First-principles data

Calculations on As on Ga's site in zinc-blende GaP (F-43m) (charge -1, spin 1/2, about C3v symmetry, nucleus: P with 3 Ga at 2.32 Å, 3.17 Å from the atom with the most spin) with HSE (remark: the isotropic part lacks core polarization) yield a principal ³¹P hyperfine value (smallest in size) of 104 MHz, a principal ³¹P hyperfine value (middle in size) of 104 MHz and a principal ³¹P hyperfine value (largest in size) of 122 MHz. With HSE, we obtain for Na incorporated on the In sublattice (Na_In) in zinc blende indium monophosphide (charge -1, spin 1/2, about C3v symmetry, nucleus: P with 3 In at 2.55 to 2.56 Å and 1 Na at 2.79 Å, with the most spin) (remark: the isotropic part lacks core polarization) a principal ³¹P hyperfine value (smallest in size) of -108 MHz, a principal ³¹P hyperfine value (middle in size) of -108 MHz and a principal ³¹P hyperfine value (largest in size) of 569 MHz.